Simulation summary

| Compound | System | Theory | Remark | Cl interstitial(cy) energy relative to the Cl ground-state configuration there [eV] |
|---|---|---|---|---|
| Cl diffusion along the coherent interface of Ir(111) with Ru(0001) | 1:1 surface unit cells, twist angle 0°, in-plane strain in Ru of 0.5% and 0.5% | DFT-PBEsol | the same calculation in r2SCAN missed its lab check; an idealized interface; the defect probably lies lower away from the interface | 3.28 |